Computed values

Q: What does r2SCAN give for ordered GaP0.5As0.25Sb0.25 in P3m1, no. 156?
A: The lowest Γ-point phonon frequency excluding acoustic modes (imaginary reported as negative) is 44.95 1/cm.

Q: What does PBEsol give for Pb2Ge3C in Cm, no. 8 (at 6 GPa)?
A: The lowest Γ-point phonon frequency excluding acoustic modes (imaginary reported as negative) is 25.18 1/cm.

Task: estimate the SevenNet-0 (machine-learned potential) result for Fe6ZnGe in P4/mmm, no. 123 (-0.8% biaxial strain in the (001) plane).
Answer: lowest Γ-point phonon frequency excluding acoustic modes (imaginary reported as negative) 81.33 1/cm

Task: estimate the SevenNet-0 (machine-learned potential) result for silica in Pnma, no. 62.
Answer: lowest Γ-point phonon frequency excluding acoustic modes (imaginary reported as negative) 96.47 1/cm

Task: estimate the r2SCAN result for Cd3S2Se in P31m, no. 157.
Answer: lowest Γ-point phonon frequency excluding acoustic modes (imaginary reported as negative) 39.11 1/cm, lattice thermal conductivity at 300 K, averaged over x, y and z 8.173 W/mK, lattice thermal conductivity perpendicular to the c axis at 300 K 7.936 W/mK, c-axis lattice thermal conductivity at 300 K 8.646 W/mK and average lattice thermal conductivity of the isotopically pure crystal at 300 K 8.382 W/mK

Task: estimate the r2SCAN result for Ga4SnSb2Te in I-42m (at 2 GPa).
Answer: lowest Γ-point phonon frequency excluding acoustic modes (imaginary reported as negative) 51.16 1/cm

Task: estimate the PBEsol result for CdZnSnSe4 in I-4, no. 82 (+1% biaxial strain in the (001) plane).
Answer: lowest Γ-point phonon frequency excluding acoustic modes (imaginary reported as negative) 56.97 1/cm

Task: estimate the PBEsol result for MgPtPd2 in P4/mmm (+1% biaxial strain in the (001) plane).
Answer: lowest Γ-point phonon frequency excluding acoustic modes (imaginary reported as negative) 126.4 1/cm

Task: estimate the r2SCAN result for ordered Rb2.5Na0.5CO3F in Pm, no. 6.
Answer: lowest Γ-point phonon frequency excluding acoustic modes (imaginary reported as negative) -89.04 1/cm, average high-frequency dielectric constant 2.237 and directionally averaged long-wavelength refractive index 1.496

Task: estimate the PBEsol result for ordered MgSe0.5Te0.5 in R-3m, no. 166 (at 4 GPa).
Answer: lowest Γ-point phonon frequency excluding acoustic modes (imaginary reported as negative) 94.77 1/cm

Q: What does PET-OMat-S (machine-learned potential) give for MgSc2Pd3 in P4/mmm (+2.4% uniaxial strain along [110])?
A: The lowest Γ-point phonon frequency excluding acoustic modes (imaginary reported as negative) is 74.61 1/cm.

Task: estimate the BEEF-vdW result for Ba3PtO4 in I4/mmm, no. 139 (+1% biaxial strain in the (001) plane, other dimensions held).
Answer: lowest Γ-point phonon frequency excluding acoustic modes (imaginary reported as negative) 31.61 1/cm

Q: What does PBEsol+D3(BJ) give for CsH2I in Pmmn?
A: The lowest Γ-point phonon frequency excluding acoustic modes (imaginary reported as negative) is -194.6 1/cm.

Q: What does PBEsol give for Ti2Pt in I4/mmm, no. 139?
A: The lowest Γ-point phonon frequency excluding acoustic modes (imaginary reported as negative) is 147.3 1/cm.

Q: What does PBEsol give for ordered Cs0.5Rb0.5CdBi in P4mm, no. 99?
A: The lowest Γ-point phonon frequency excluding acoustic modes (imaginary reported as negative) is 21.08 1/cm.

Task: estimate the SevenNet-0 (machine-learned potential) result for FeRuRhGe in F-43m, no. 216.
Answer: lowest Γ-point phonon frequency excluding acoustic modes (imaginary reported as negative) 29.13 1/cm

Task: estimate the MACE-MPA-0 (machine-learned potential) result for TaRuNiAl in P4mm, no. 99 (remark: doubtful: it relaxed to a cell whose proportions differ from the given one's by over 8%).
Answer: lowest Γ-point phonon frequency excluding acoustic modes (imaginary reported as negative) 116.7 1/cm

Task: estimate the HSE06 result for Hg3PI3 in Pm, no. 6.
Answer: lowest Γ-point phonon frequency excluding acoustic modes (imaginary reported as negative) 17.86 1/cm

Q: What does PBEsol give for Ba2Ag5LaSe5S in Cm, no. 8 (-1% biaxial strain in the (010) plane)?
A: The lowest Γ-point phonon frequency excluding acoustic modes (imaginary reported as negative) is 34.59 1/cm, the average high-frequency dielectric constant is 8.607 and the directionally averaged long-wavelength refractive index is 2.934.

Task: estimate the LDA result for Pb2HgSSe2 in Imm2.
Answer: lowest Γ-point phonon frequency excluding acoustic modes (imaginary reported as negative) 15.48 1/cm

Task: estimate the r2SCAN result for TaSi in Cmcm, no. 63.
Answer: lowest Γ-point phonon frequency excluding acoustic modes (imaginary reported as negative) 141.9 1/cm

Q: What does MACE-MPA-0 (machine-learned potential) give for Ni3PdCd8 in Pm-3m, no. 221?
A: The lowest Γ-point phonon frequency excluding acoustic modes (imaginary reported as negative) is 65.49 1/cm.

Task: estimate the LDA result for laitakarite (Bi4Se2S) (at 3 GPa).
Answer: lowest Γ-point phonon frequency excluding acoustic modes (imaginary reported as negative) 37.11 1/cm

Q: What does r2SCAN give for MnRh2Al3 in P4/mmm, no. 123 (on the lattice of MnCo2Al3)?
A: The lowest Γ-point phonon frequency excluding acoustic modes (imaginary reported as negative) is 142.1 1/cm.